Compound, Symmetry, Method, Atomic volume [Å^3/atom]
Li3Y4MgSn4Bi4, P-4m2, r2SCAN+rVV10, 25